Relaxed structures from a DFT study of these cases:
- the reaction Mn(OiPr)* + Cl* + iPrOH(g) → Mn(OiPr)2* + HCl(g) at a top Mn atom (originally bonded to 5 Cl) on MnCl2(10-14)
- the reaction Mn(OiPr)2* → Mn vacancy + Mn(OiPr)2(g) at a top Mn atom (originally bonded to 5 Cl) on MnCl2(10-14)
- the reaction Mn* + 2 Cl* → Mn vacancy + MnCl2(g) at a top Mn atom (originally bonded to 5 Cl) on MnCl2(10-14)
- the reaction Mn* + 2 Cl* + 2 iPrOH(g) → Mn vacancy + Mn(OiPr)2(g) + 2 HCl(g) at a top Mn atom (originally bonded to 5 Cl) on MnCl2(10-14)
- the etch reaction MnCl2(s) + 2 iPrOH(g) → Mn(OiPr)2(g) + 2 HCl(g) of bulk MnCl2 (R-3m)
- a top Mn atom (originally bonded to 5 Cl) carrying 1 OiPr (the surface has 1 Cl fewer) on MnCl2(10-14)
- a top Mn atom (originally bonded to 5 Cl) carrying 2 OiPr (the surface has 2 Cl fewer) on MnCl2(10-14)

They can include metastable forms and reference structures, such as a clean host or a free molecule. Learned potentials proposed many of the starting structures, and made any amorphous part.

A slab (C6Cl46H14Mn24O2, net moment 120 μB), relaxed in r2SCAN+rVV10 with the first 18 atoms held:
92
Lattice="13.1473 0 0 5.2802 12.0403 0 0 0 27.5" pbc="T T F"
Cl 13.055 0.14 6
Cl 2.979 2.147 6
Cl 6.051 4.154 6
Cl 9.121 6.161 6
Cl 12.193 8.168 6
Cl 15.264 10.174 6
Cl 8.175 0.903 6.336
Cl 11.246 2.909 6.336
Cl 14.317 4.916 6.336
Cl 4.241 6.923 6.336
Cl 7.312 8.93 6.336
Cl 10.383 10.937 6.336
Mn 10.707 0.38 6.488
Mn 13.779 2.386 6.488
Mn 3.703 4.393 6.488
Mn 6.774 6.4 6.488
Mn 9.845 8.407 6.488
Mn 12.916 10.414 6.488
Mn 8.035 1.117 8.825
Mn 11.108 3.13 8.821
Cl 8.617 3.573 8.843
Mn 14.171 5.161 8.821
Mn 10.23 11.157 8.831
Cl 10.53 0.646 8.925
Cl 5.56 1.563 8.87
Cl 13.603 2.656 8.917
Cl 3.532 4.698 8.922
Cl 11.684 5.578 8.862
Cl 6.589 6.689 8.932
Mn 4.091 7.193 8.853
Cl 14.77 7.607 8.926
Cl 9.642 8.69 8.928
Mn 7.126 9.171 8.854
Cl 12.737 10.681 8.927
Cl 7.748 11.607 8.886
Cl 4.682 9.606 8.97
Cl 3.013 2.167 11.315
Cl 6.049 4.153 11.33
Cl 14.102 5.192 11.347
Cl 9.131 6.176 11.326
Cl 13.05 0.153 11.394
Cl 7.982 1.235 11.394
Mn 5.498 1.653 11.418
Cl 11.017 3.216 11.373
Mn 8.551 3.702 11.365
Mn 11.647 5.657 11.419
Cl 12.183 8.137 11.363
Cl 15.24 10.179 11.449
Cl 10.17 11.264 11.392
Mn 7.679 11.726 11.427
Cl 4.041 7.272 11.469
Mn 14.703 7.672 11.501
Cl 7.088 9.285 11.472
Mn 4.594 9.722 11.671
Mn 2.794 2.466 13.736
O 17.424 10.243 13.694
Mn 5.914 4.36 13.765
Mn 9.021 6.429 13.759
Mn 12.153 8.352 13.809
Mn 15.332 10.897 13.814
Mn 12.887 0.322 13.85
Cl 5.378 1.878 13.918
Cl 8.433 3.879 13.864
Cl 11.44 5.781 13.921
Cl 14.467 7.543 13.919
Cl 7.622 12.012 13.927
Cl 13.597 2.681 14.148
Cl 3.591 4.653 14.339
Cl 6.68 6.585 14.323
Cl 9.803 8.644 14.343
Cl 12.991 10.579 14.321
H 4.468 8.308 14.399
O 10.988 0.468 14.536
H 6.681 9.481 14.639
C 4.525 9.325 14.802
H 8.466 1.253 14.946
H 10.674 2.453 14.957
C 5.897 9.569 15.389
C 10.559 1.485 15.46
H 15.595 9.303 15.501
C 9.106 1.272 15.829
H 5.946 10.569 15.835
C 16.61 9.492 15.876
H 6.103 8.845 16.179
H 16.663 10.484 16.328
H 8.983 0.328 16.368
H 12.496 1.563 16.442
H 8.757 2.08 16.475
C 11.44 1.459 16.699
H 16.759 8.749 16.663
H 11.296 0.527 17.252
H 11.183 2.288 17.361

A slab (C6Cl46H14Mn24O2, net moment 120 μB), relaxed in r2SCAN+rVV10 with the first 18 atoms held:
92
Lattice="13.1473 0 0 5.2802 12.0403 0 0 0 27.5" pbc="T T F"
Cl 13.055 0.14 6
Cl 2.979 2.147 6
Cl 6.051 4.154 6
Cl 9.121 6.161 6
Cl 12.193 8.168 6
Cl 15.264 10.174 6
Cl 8.175 0.903 6.336
Cl 11.246 2.909 6.336
Cl 14.317 4.916 6.336
Cl 4.241 6.923 6.336
Cl 7.312 8.93 6.336
Cl 10.383 10.937 6.336
Mn 10.707 0.38 6.488
Mn 13.779 2.386 6.488
Mn 3.703 4.393 6.488
Mn 6.774 6.4 6.488
Mn 9.845 8.407 6.488
Mn 12.916 10.414 6.488
Mn 8.028 1.122 8.82
Mn 11.109 3.122 8.825
Cl 8.626 3.579 8.843
Mn 14.177 5.146 8.83
Mn 10.219 11.169 8.822
Cl 10.535 0.649 8.925
Cl 5.555 1.575 8.863
Cl 13.608 2.659 8.927
Cl 3.526 4.694 8.928
Cl 11.693 5.569 8.868
Cl 6.584 6.685 8.933
Mn 4.096 7.19 8.854
Cl 14.763 7.599 8.888
Cl 9.636 8.686 8.922
Mn 7.126 9.177 8.854
Cl 12.742 10.685 8.917
Cl 7.739 11.603 8.926
Cl 4.677 9.603 8.97
Cl 6.035 4.151 11.328
Cl 9.124 6.164 11.33
Cl 12.161 8.146 11.317
Cl 10.217 11.245 11.349
Cl 13.056 0.162 11.448
Cl 7.988 1.237 11.373
Mn 5.499 1.639 11.419
Cl 3.012 2.143 11.361
Cl 11.022 3.222 11.393
Mn 8.535 3.69 11.366
Cl 14.103 5.242 11.392
Mn 11.634 5.664 11.416
Mn 14.678 7.707 11.429
Cl 15.254 10.183 11.397
Cl 4.005 7.27 11.473
Cl 7.071 9.252 11.47
Mn 7.702 11.69 11.5
Mn 4.606 9.73 11.67
Mn 11.975 8.464 13.738
O 17.404 10.228 13.694
Mn 12.368 0.364 13.817
Mn 2.826 2.256 13.806
Mn 5.848 4.348 13.761
Mn 8.986 6.37 13.766
Cl 5.465 1.874 13.923
Cl 8.418 3.867 13.865
Cl 11.474 5.862 13.917
Cl 14.438 7.877 13.93
Mn 15.163 10.4 13.851
Cl 7.914 11.853 13.919
Cl 12.719 10.7 14.145
Cl 13.596 2.383 14.319
Cl 3.503 4.525 14.34
Cl 6.641 6.557 14.327
Cl 9.652 8.613 14.345
H 5.952 9.275 14.399
O 10.516 0.155 14.536
H 3.988 7.72 14.638
C 4.997 9.631 14.802
H 8.825 1.242 14.958
H 10.81 2.781 14.95
C 4.222 8.473 15.388
C 9.757 0.957 15.461
H 5.851 11.524 15.504
C 10.536 2.201 15.832
H 16.433 8.83 15.834
C 5.272 10.67 15.878
H 4.801 7.993 16.179
H 17.489 11.018 16.332
H 11.449 1.933 16.371
H 14.184 11.255 16.441
H 9.936 2.845 16.479
C 9.424 0.139 16.699
H 5.894 10.234 16.663
H 15.614 11.936 17.253
H 8.768 0.708 17.361

A slab (C6Cl46H14Mn24O2, net moment 120 μB), relaxed in r2SCAN+rVV10 with the first 18 atoms held:
92
Lattice="13.1473 0 0 5.2802 12.0403 0 0 0 27.5" pbc="T T F"
Cl 13.055 0.14 6
Cl 2.979 2.147 6
Cl 6.051 4.154 6
Cl 9.121 6.161 6
Cl 12.193 8.168 6
Cl 15.264 10.174 6
Cl 8.175 0.903 6.336
Cl 11.246 2.909 6.336
Cl 14.317 4.916 6.336
Cl 4.241 6.923 6.336
Cl 7.312 8.93 6.336
Cl 10.383 10.937 6.336
Mn 10.707 0.38 6.488
Mn 13.779 2.386 6.488
Mn 3.703 4.393 6.488
Mn 6.774 6.4 6.488
Mn 9.845 8.407 6.488
Mn 12.916 10.414 6.488
Mn 8.035 1.109 8.823
Mn 11.11 3.124 8.821
Cl 8.617 3.567 8.837
Mn 14.172 5.161 8.82
Mn 10.234 11.148 8.831
Cl 10.529 0.639 8.926
Cl 5.557 1.557 8.865
Cl 13.605 2.655 8.916
Cl 3.532 4.7 8.923
Cl 11.684 5.576 8.862
Cl 6.59 6.684 8.931
Mn 4.095 7.195 8.857
Cl 14.774 7.611 8.944
Cl 9.641 8.683 8.928
Mn 7.123 9.166 8.852
Cl 12.742 10.674 8.93
Cl 7.751 11.599 8.889
Cl 4.681 9.608 8.981
Cl 3.013 2.157 11.331
Cl 6.04 4.152 11.329
Cl 14.099 5.179 11.341
Cl 9.133 6.172 11.314
Cl 13.059 0.165 11.371
Cl 7.977 1.229 11.387
Mn 5.498 1.651 11.412
Cl 11.014 3.211 11.371
Mn 8.545 3.698 11.355
Mn 11.646 5.658 11.419
Cl 12.192 8.139 11.376
Cl 10.178 11.257 11.388
Mn 7.684 11.713 11.432
Cl 4.052 7.272 11.473
Mn 14.712 7.656 11.521
Cl 7.092 9.271 11.473
Cl 15.274 10.17 11.549
Mn 4.619 9.732 11.695
Mn 9.041 6.431 13.746
O 17.525 10.295 13.735
Mn 12.843 0.403 13.817
Mn 2.838 2.416 13.76
Cl 8.42 3.875 13.844
Mn 5.928 4.374 13.765
Mn 12.154 8.333 13.831
Cl 5.389 1.86 13.917
Cl 11.425 5.75 13.924
Cl 14.418 7.463 13.925
Mn 15.418 10.781 13.95
Cl 7.62 11.952 13.917
Cl 13.641 2.688 14.181
Cl 6.726 6.597 14.35
Cl 9.817 8.651 14.336
Cl 3.613 4.629 14.356
H 4.004 7.713 14.382
H 5.993 9.243 14.472
Cl 13.087 10.491 14.473
O 10.962 0.449 14.576
C 5.015 9.574 14.836
H 8.412 1.217 14.878
H 10.6 2.448 14.862
C 4.168 8.386 15.221
C 10.488 1.513 15.425
H 16.339 8.722 15.59
C 9.031 1.3 15.771
H 5.808 11.367 15.827
H 4.643 7.817 16.021
C 5.207 10.477 16.042
H 8.911 0.389 16.364
H 8.657 2.139 16.361
H 12.392 1.689 16.463
H 17.393 10.793 16.451
C 11.329 1.592 16.689
H 5.748 9.931 16.817
H 11.176 0.705 17.308
H 11.037 2.467 17.273

A molecule (C6H14MnO2, net moment 5 μB), relaxed in r2SCAN+rVV10:
23
C6H14MnO2
Mn 0.751 0.175 -0.584
O 0.083 -0.817 -1.943
C -1.142 -0.936 -2.622
C -1.885 -2.169 -2.131
C -1.981 0.324 -2.464
H -0.915 -1.069 -3.691
H -2.149 -2.051 -1.076
H -2.804 -2.329 -2.7
H -1.256 -3.053 -2.23
H -1.43 1.199 -2.815
H -2.915 0.261 -3.027
H -2.236 0.472 -1.408
O 1.672 1.171 0.615
C 1.683 1.344 2.009
C 2.851 0.581 2.616
C 0.356 0.917 2.623
H 1.827 2.416 2.209
H 2.719 -0.493 2.457
H 3.785 0.885 2.144
H 2.927 0.763 3.691
H -0.47 1.471 2.171
H 0.335 1.093 3.701
H 0.194 -0.154 2.454
